First-principles data

one-shot HSE06 on r2SCAN+rVV10 orbitals and geometries gives a freestanding (211)-oriented antipolar Pbca HfO2 thin film with a thickness of 3 cation layers (orientation given in the axes of a 10.0 × 5.2 × 5.0 Å cell, both faces clean) (remark: this method missed its lab check; the k-mesh can miss a band edge) an ionization energy (IE) from the bulk VBM to the mean vacuum level of the two faces of 8.36 eV.